r2SCAN gives the point defect Va_Ca^0 in Ca3Ga4Ni4 (I-43m) (μ_Ca at the Ca-rich limit) a formation energy of the unrelaxed defect of 2.65 eV and a total magnetic moment change ΔM of 0.0 μB.

r2SCAN predicts that the point defect Va_Co^0 in Co7Fe (Fm-3m) (under cobalt-rich conditions, 24d position at fractional coordinates 0, 0.25, 0.25) has a formation energy of the unrelaxed defect of 1.88 eV and a total magnetic moment change ΔM of -1.4 μB.

r2SCAN gives the point defect Va_N^0 in θ-tantalum nitride (μ_N at the N-rich limit) a formation energy of the unrelaxed defect of 5.29 eV and a total magnetic moment change ΔM of 0.0 μB.

r2SCAN predicts that a neutral Rh vacancy in NbRh (P4/mmm) (Rh-rich) has a formation energy of the unrelaxed defect of 3.25 eV and a total magnetic moment change ΔM of 0.0 μB.